Simulation summary

Within B2GP-PLYP-D3(BJ)//ωB97X-D3(BJ), the gas-phase dissociative electron attachment e⁻ + RuCp(CO)2 → Ru(CO)2⁻ + Cp (remark: not checked against measurements) is found to have a 0 K thermochemical threshold energy of 2.79 eV.
Within CCSD(T)//ωB97X-D3(BJ), the gas-phase dissociative electron attachment e⁻ + La(vinyl)Cl2 → LaCl2 + C2H3⁻ (remark: not checked against measurements) is found to have a 0 K thermochemical threshold energy of 2.78 eV.